r2SCAN gives Al₃CoNi (No. 156) a volume of 13.4 Å³/atom.